Computed values

formula & symmetry & method & electronic part of the relative permittivity at the r²SCAN level \\
\hline
RbAgTe & P63/mmc & r2SCAN & 6.44 \\
LiBeB2N3 & Cm & r2SCAN & 3.71 \\